Computed values

With DFT (PBEsol), we obtain for TiCrN2 [P-6m2, no. 187] (under 4 GPa pressure) a magnetic moment of 0.21 μB/atom.
With hybrid DFT (HSE06), we obtain for Ca2TiVO6 [P4/mmm] (at 3 GPa) (remark: doubtful) a magnetic moment of 0.10 μB/atom.